First-principles data

Q: What does N12-SX give for the (100) tetragonal AgCu2PSe4 surface (I-42m) (11.4 Å thick film)?
A: The electron affinity (EA) is 3.89 eV.

Q: What does r2SCAN give for the (10-10) hexagonal In3P2As surface (P63mc) (7.3 Å thick film)?
A: The electron affinity (EA) is 3.93 eV.

Q: What does HSE06 give for the (001) orthorhombic thallium manganese trichloride surface (Pnma) (7.2 Å thick film)?
A: The electron affinity (EA) is 2.62 eV.

Q: What does MS1 give for a sheet of hexagonal InGaSeTe (P63mc) (2 ML) (remark: doubtful)?
A: The electron affinity (EA) is 4.42 eV.

Q: What does PBEsol give for a sheet of YSI?
A: The electron affinity (EA) is 3.89 eV.

Task: estimate the N12-SX result for the (100) tetragonal LaZnPO surface (P4/nmm) (6.0 Å thick film).
Answer: electron affinity (EA) 2.61 eV

Task: estimate the r2SCAN+rVV10 result for a sheet of SnCl2 (C2/m) (2 layers).
Answer: electron affinity (EA) 3.68 eV

Q: What does PBEsol give for the (10-11) trigonal CsNa2Bi surface (P-3m1) (8.9 Å thick film)?
A: The electron affinity (EA) is 2.53 eV.